DFT-HSE06 predicts that orthorhombic RhP (space group Pnma) has a theoretical band gap of 0.0 eV. In experiments on RhP (phase not stated), the band gap is 0 eV (a metal, no gap).